DFT results

Task: estimate the r2SCAN result for BaAuSi (P213).
Answer: colour CIELAB (L*) 71, colour CIELAB (a*) 2, colour CIELAB (b*) 0.00 and colour CIELAB (C*) 2

Q: What does r2SCAN give for CePd6Cd (P4/mmm)?
A: The colour CIELAB (L*) is 77, the colour CIELAB (a*) is 1, the colour CIELAB (b*) is -5 and the colour CIELAB (C*) is 5.

Q: What does r2SCAN give for Ni6SnSb (P4/mmm, #123)?
A: The colour CIELAB (L*) is 82, the colour CIELAB (a*) is 1, the colour CIELAB (b*) is 11 and the colour CIELAB (C*) is 12.

Task: estimate the r2SCAN result for YScRhPd (F-43m, #216).
Answer: colour CIELAB (L*) 73, colour CIELAB (a*) 4, colour CIELAB (b*) 14 and colour CIELAB (C*) 15

Task: estimate the r2SCAN result for Ba2Au3ZnGa4 (P-4m2, #115).
Answer: colour CIELAB (L*) 84, colour CIELAB (a*) -1, colour CIELAB (b*) 5 and colour CIELAB (C*) 5

Q: What does r2SCAN give for NiPd3Zn12 (P4/mmm, #123)?
A: The colour CIELAB (L*) is 79, the colour CIELAB (a*) is 1, the colour CIELAB (b*) is 0.00 and the colour CIELAB (C*) is 1.

Q: What does r2SCAN give for TmPtIn (P-62m, #189)?
A: The colour CIELAB (L*) is 75, the colour CIELAB (a*) is 0.00, the colour CIELAB (b*) is -2 and the colour CIELAB (C*) is 2.

Q: What does r2SCAN give for Sc2Ir2Zn (C2/c, #15)?
A: The colour CIELAB (L*) is 76, the colour CIELAB (a*) is 1, the colour CIELAB (b*) is 0.00 and the colour CIELAB (C*) is 1.

Q: What does r2SCAN give for Sc4CS (Imma, #74)?
A: The colour CIELAB (L*) is 69, the colour CIELAB (a*) is 0.00, the colour CIELAB (b*) is 8 and the colour CIELAB (C*) is 8.

Task: estimate the r2SCAN result for HfTiPd (P4/nmm, #129).
Answer: colour CIELAB (L*) 81, colour CIELAB (a*) 4, colour CIELAB (b*) 7 and colour CIELAB (C*) 8

Task: estimate the r2SCAN result for Sc2InSe (R3m, #160).
Answer: colour CIELAB (L*) 75, colour CIELAB (a*) -1, colour CIELAB (b*) 8 and colour CIELAB (C*) 9

Task: estimate the r2SCAN+rVV10 result for Nb2NiSe4S2 (C2/m, #12).
Answer: colour CIELAB (L*) 67, colour CIELAB (a*) -1, colour CIELAB (b*) 2 and colour CIELAB (C*) 2

Task: estimate the r2SCAN result for Y6Mg23 (Fm-3m).
Answer: colour CIELAB (L*) 86, colour CIELAB (a*) -2, colour CIELAB (b*) -1 and colour CIELAB (C*) 2

Task: estimate the r2SCAN result for Sr2Pd6GaSn (C2/m, #12).
Answer: colour CIELAB (L*) 77, colour CIELAB (a*) -1, colour CIELAB (b*) -4 and colour CIELAB (C*) 5

Q: What does r2SCAN give for ZrPdZn2 (P21/m)?
A: The colour CIELAB (L*) is 79, the colour CIELAB (a*) is -2, the colour CIELAB (b*) is 3 and the colour CIELAB (C*) is 3.

Task: estimate the r2SCAN result for Ca2C2H (C2/c).
Answer: colour CIELAB (L*) 44, colour CIELAB (a*) -8, colour CIELAB (b*) 7 and colour CIELAB (C*) 10